## Si2Cl6 on a fluorinated rutile TiO2(110) slab with 5.2 terminal and 5.2 bridging F per square nanometre, coverage 0.87 per nm², reacted: split into 2 × SiFCl3 (with F from the surface, unbound), 1 Si-Si bond opened
HSE06-D3//r2SCAN+rVV10 results
remark: not checked against measurements; electrons probably enter the slab's conduction band, so it's sensitive to the cell and method; depends on the slab's thickness; the surface is metastable, as it has a lower form; other products may be lower
reactive adsorption energy from the gas (negative if exothermic): -2.45 eV

## HCOOH on the unpassivated (10-10) face of wurtzite ZnO, coverage 0.75 per nm², reacted: split into CHO2 (on Zn) and H (on O), 1 O-H bond opened
RPBE-D3//r2SCAN+rVV10 results
remark: other products may be lower
reactive adsorption energy from the gas (negative if exothermic): -2.10 eV